DFT results

Mo3InTe3 (P63/m) / GGA-PBEsol / ΔE_f: -0.2 eV atom⁻¹
Ba2Ag2PBi (P-6m2) / PET-MAD-S 1.6 (machine-learned potential) / ΔE_f: -0.8 eV atom⁻¹
ScVSi4 (F222) / revPBE (remark: doubtful: it includes the strain energy of another functional's geometry) / ΔE_f: -0.3 eV atom⁻¹
In5P2Sb3 (Imm2) / DFT-LDA (remark: doubtful: it includes the strain energy of another functional's geometry) / ΔE_f: -0.1 eV atom⁻¹
MoReS4 (Pmma) / optB88-vdW / ΔE_f: -0.8 eV atom⁻¹
CdZnCl4 (C2/m), sheet, 1 layer / PET-OMat-S (machine-learned potential) (remark: doubtful: it includes the strain energy of another functional's geometry) / ΔE_f: -1.3 eV atom⁻¹
Ta2WMo (Immm) / GGA-PBEsol / ΔE_f: -0.1 eV atom⁻¹
ZrTiSe3S (Amm2) / GGA-PBE (remark: doubtful: it includes the strain energy of another functional's geometry) / ΔE_f: -1.1 eV atom⁻¹
ScAlIn2O6 (R3) / GGA-PBE / ΔE_f: -2.4 eV atom⁻¹
Na2CuAgCo4O8 (P-1) / revPBE / ΔE_f: -0.9 eV atom⁻¹
CdZnSSe (P3m1) / DFT-LDA (remark: doubtful: it includes the strain energy of another functional's geometry) / ΔE_f: -0.6 eV atom⁻¹
Ir3Pt (Pmmn) / PET-OMAD-S (machine-learned potential) / ΔE_f: 0.0 eV atom⁻¹